{"compound": "amorphous In-Zn oxide (In:Zn = 5:1)", "system": "O atom (neighbours Zn at 1.97 Å (which has 4 O), In at 2.12 Å (6 O), In at 2.21 Å (6 O), In at 2.29 Å (3 O); 3.16 Å from the defect) at an O vacancy (charge 0; the missing O was bonded to 3 In; nearest metals In at 1.6 Å, In at 1.9 Å, In at 2.1 Å, In at 3.6 Å and In at 3.6 Å), 1 eV broadening, energy scale calibrated to ZnO's measured peak", "method": "LAK with a full core hole on r2SCAN geometries", "remark": "such values missed their lab check; a learned potential made the glass", "oxygen K-edge photoabsorption onset (defined by σ reaching 0.25 Mb) [eV]": 531.83, "O K-edge XAS centroid (528–548 eV) [eV]": 537.87, "X-ray energy at which the O K-edge absorption has its only peak [eV]": 534.7}